Computed values

r²SCAN predicts that NbSiO4 (space group I4/mcm) has a largest atomic moment of 0.58 μB, a magnetisation of 0.21 T, a size of the spin polarisation at Fermi level of 100 % and a lead of parallel spins over the best other order of 13 meV per magnetic atom.